Task: estimate the result of a mean-field microkinetic model on r²SCAN+rVV10//rev-vdW-DF2 (worse than guessing on published processes) for W thermal ALD process W(CO)₆/O₃/H₂ on W(110) (doses: 10 Pa for 2 s then 100 Pa for 10 s then 100 Pa for 10 s, with 5 s purges) (remark: this model missed its lab check; the model has no sink for the precursor's carbon, so any that stays limits growth; saturation is unsure, as dense layers rebuild the surface; self-limited growth, with solid WO2 favoured).
Answer: net per-cycle W growth at 300 °C 2.1 atoms/nm² and net per-cycle W growth at 400 °C 2.3 atoms/nm²